Calculated properties

Q: What does r2SCAN molecular dynamics give for the recoil ejection of S from the surface of (110)-oriented molybdenum with 1.2 × 10¹⁴ sulfur atoms/cm² added to its bare surface (S recoil perpendicular to and away from the surface, outermost site, 4 S–Mo surface bonds, cell area 0.84 nm², 0 K) (remark: not checked against measurements)?
A: The estimated residual outward kinetic energy of S after escape, for a recoil energy of 6.759 eV is 0.15 eV and the estimated residual outward kinetic energy of S after escape, for a recoil energy of 9.159 eV is 2.68 eV.